[AM05] nickel indium telluride (Ni₃In₂Te₂) (R3̄m, no. 166) (remark: doubtful: it includes the strain energy of another functional's geometry): ΔEf = -0.2 eV atom⁻¹